{"formula": "GeSi5C6", "sg": "P3m1", "case": "-3% biaxial strain in the (0001) plane", "xc": "PBEsol", "strain energy Es [meV/atom]": 37.05, "average in-plane stress (σxx + σyy)/2 (tensile > 0) [GPa]": -19.50}
{"formula": "TiSi2O6", "sg": "C222", "case": "+1.2% biaxial strain in the (100) plane", "xc": "PET-MAD-S 1.6+D3(BJ) (machine-learned potential)", "strain energy Es [meV/atom]": 2.012, "average in-plane stress (σxx + σyy)/2 (tensile > 0) [GPa]": 1.785}